Task: estimate the r2SCAN+rVV10 result for BaAl2SnO6 (P4/mmm) (remark: doubtful: it includes the strain energy of another functional's geometry).
Answer: formation enthalpy -2.59 eV per atom

Q: What does GAM give for monoclinic Sr$_2$Hg$_2$InGa$_5$ intermetallic (C2)?
A: The formation enthalpy is -0.09 eV per atom.